Simulation summary

Cr3MoW2 (space group Amm2, orthorhombic) by AM05 (remark: doubtful: it includes the strain energy of another functional's geometry) -> formation energy 0.09 eV/atom
FeB-type TiSi (space group Pnma) by r²SCAN-L -> formation energy -0.71 eV/atom [experimental value: formation enthalpy = -39.2 kcal/mol (orthorhombic)]
Na2Mg2Si2O7 (space group P-31m) by GGA-PBEsol -> formation energy -2.66 eV/atom
Ti6In2O (space group P4/mmm) by DFT-LDA -> formation energy -0.86 eV/atom
Cu3Mo2Ni (space group P-6m2, hexagonal) by PET-OMat-S (machine-learned potential) -> formation energy 0.26 eV/atom
MoCu (space group Pmma) by WC (remark: doubtful: it includes the strain energy of another functional's geometry) -> formation energy 0.23 eV/atom
Hf5TiS6 (space group P-62m) by r²SCAN -> formation energy -1.70 eV/atom
KLiO (space group I4/mmm, tetragonal) by GGA-PBEsol -> formation energy -1.38 eV/atom
O3Pb2 (space group P2_1/c, monoclinic) by MACE-MPA-0 (machine-learned potential) -> formation energy -1.13 eV/atom [experimental value: formation enthalpy = -491.7 kJ/mol, or -1.019 eV/atom (298 K)]
NiTaW (space group Ima2, orthorhombic) by optB86b-vdW -> formation energy -0.09 eV/atom
V4WRu (space group P4/mmm) by GGA-PBEsol -> formation energy -0.22 eV/atom
F8MoOW (space group Cm, monoclinic) by TM (remark: doubtful: it includes the strain energy of another functional's geometry) -> formation energy -2.42 eV/atom